DFT results

compound & space group & theory & ΔE_mix vs. P312 RbCdIrCl6 and P312 RbCdIrBr6 [meV atom⁻¹] \\
\hline
triclinic RbCdIrBr5Cl & #1 & TM & -1.113 \\